DFT results

r2SCAN+rVV10 predicts that AgIn₄SnSe₈ in R3m, #160 has a N_4d(EF) of Ag in states/(eV·Ag atom) of 0.032, a N_5s(EF) of In in states/(eV·In atom) of 0.051, a N_5p(EF) of In in states/(eV·In atom) of 0.037, a N_5s(EF) of Sn in states/(eV·Sn atom) of 0.62, a N_5p(EF) of Sn in states/(eV·Sn atom) of 0.054 and a N_4p(EF) of Se in states/(eV·Se atom) of 0.17. r2SCAN+U predicts that Na₂FeTeO₆ in R3, #146 has a distance between the nearest tellurium and oxygen atoms of 1.92 angstrom, a distance between the nearest iron and oxygen atoms of 1.94 angstrom and a distance between the nearest sodium and oxygen atoms of 2.28 angstrom. DFT-r2SCAN predicts that Ta₆WMo₅ in Immm, #71 has a Fermi-level density of states of 0.64 per eV per atom. DFT-r2SCAN predicts that LaNiAs₂ in Cmcm, #63 has a real part of the dielectric function at 633 nm of 3.0 and an imaginary part of the relative permittivity at 633 nm of 18.